Computed values

When a substitutional aluminum impurity at the silicon site adjacent to a substitutional boron impurity at the silicon site in 3C-carborundum (space group No. 216) (3C polytype, charge -1, spin 1/2, about Cs symmetry, nucleus: C with 1 B at 1.86 Å and 3 Si at 1.88 to 1.89 Å, 2.74 Å from the atom with the most spin) is calculated with r2SCAN on HSE06 geometries (remark: in a test radical the isotropic part was over 25% off the all-electron value), the carbon-13 contact hyperfine coupling is 61.1 MHz and the axial component b of the carbon-13 hyperfine tensor (A∥ = a + 2b) is 15.0 MHz.